Computed values

Crystal  Symmetry  Functional  Remark  Result
Sn<sub>2</sub>GaSc<sub>8</sub>  C2/m  DFT-r2SCAN  -  field gradient Vzz (Ga) 4.09 ×10²¹ V/m²; field gradient's asymmetry (Ga) 0.16; quadrupole coupling size (Ga) 16.9 MHz; highest NQR line (Ga) 8.48 MHz; field gradient Vzz (Sn) 8.85 ×10²¹ V/m²; field gradient's asymmetry (Sn) 0.26
Cu<sub>2</sub>PdNiSc<sub>4</sub>  R-3m  DFT-r2SCAN  -  quadrupole coupling size (Pd) 20.3 MHz; highest NQR line (Pd) 6.09 MHz; field gradient Vzz (Cu) 0.03 ×10²¹ V/m²
AlIrRhTi  F-43m  DFT-r2SCAN  -  states at Fermi level with spin-orbit coupling 0.52 per eV per atom; cohesive energy with spin-orbit coupling 6.02 eV/atom
GaSm  Cmcm  DFT-r2SCAN  -  states at the Fermi level per eV per atom of its element (Sm 5d) 0.90; states at the Fermi level per eV per atom of its element (Ga 4s) 0.009; states at the Fermi level per eV per atom of its element (Ga 4p) 0.38
KRbGeSe<sub>3</sub>  P-1  r²SCAN+rVV10  -  field gradient Vzz (Rb) 2.89 ×10²¹ V/m²; field gradient's asymmetry (Rb) 0.57; quadrupole coupling size (Rb) 9.32 MHz; highest NQR line (Rb) 4.91 MHz; field gradient Vzz (K) 0.83 ×10²¹ V/m²; field gradient's asymmetry (K) 0.55
Rh<sub>5</sub>PtSe<sub>8</sub>  F-43m  DFT-r2SCAN  -  mean Bader charge (Pt) -0.07 e; mean Bader charge (Rh) 0.27 e; mean Bader charge (Se) -0.16 e
Mo<sub>4</sub>Nb<sub>3</sub>Ti<sub>2</sub>  P-3m1  DFT-r2SCAN  -  plasma frequency 4.81 eV; rms Fermi velocity 3.74 ×10⁵ m/s; resistivity times mean free path 8.78 ×10⁻¹⁶ Ω m²; lowest plasma frequency 4.72 eV; highest plasma frequency 4.86 eV; resistivity times mean free path along best axis 8.48 ×10⁻¹⁶ Ω m²
Al<sub>2</sub>Ga<sub>4</sub>Y<sub>3</sub>  C2/m  DFT-r2SCAN  -  colour CIELAB (L*) 73; colour CIELAB (a*) -1; colour CIELAB (b*) 1; colour CIELAB (C*) 2
GaMnCr<sub>2</sub>  Imm2  DFT-r2SCAN  -  states at the Fermi level per eV per atom of its element (Cr 3d) 0.54; states at the Fermi level per eV per atom of its element (Mn 3d) 0.33; states at the Fermi level per eV per atom of its element (Ga 4s) 0.050; states at the Fermi level per eV per atom of its element (Ga 4p) 0.24
MoSI  F-43m  r²SCAN shifted to the HSE06 gap  -  refractive index at long wavelengths 3.02; electronic permittivity 9.10; refractive index at 589 nm 3.54; onset of direct absorption at 1 per μm 2.12 eV; calculated onset above band gap 0.41 eV; onset of direct absorption at 10 per μm 2.45 eV
VIr6Al5  Immm  DFT-r2SCAN  -  mean Bader charge (V) 1.22 e; mean Bader charge (Ir) -2.09 e; mean Bader charge (Al) 2.27 e
ZrMn<sub>2</sub>CaO<sub>6</sub>  R3  r²SCAN+U  -  effective density of valence states at 300 K 6.8e+19 per cm³; distance to the next valence band of its spin 0.26 eV; distance to the valence top of the other spin 1.95 eV
MoO<sub>2</sub>(HPO<sub>4</sub>)·H<sub>2</sub>O  P2<sub>1</sub>/m  DFT-HSE06  -  calculated least direct gap 4.85 eV; calculated band gap with spin-orbit coupling 4.65 eV
Ca2AgAu4Zn3  P-4m2  DFT-r2SCAN  -  width of hyperbolic range 0.00 eV; mean interband ε2 from 800 to 2500 nm 46
Ti2Al  Cmcm  DFT-r2SCAN  metallic, and in good metals electrons carry most of the heat  electronic thermal conductivity by Wiedemann Franz at 300 K 12 W/(m K); bulk over shear modulus 1.60; longitudinal sound speed 7.02 km/s; transverse sound speed 4.10 km/s; mean sound speed 4.55 km/s; Debye temperature 530 K; minimum lattice thermal conductivity 1.3 W/(m K)
Cu<sub>17</sub>Ca<sub>7</sub>O<sub>24</sub>  Pm  DFT-HSE06  -  sizes of the largest moments within atomic spheres (Cu) 0.73 μB; sizes of the largest moments within atomic spheres (O) 0.16 μB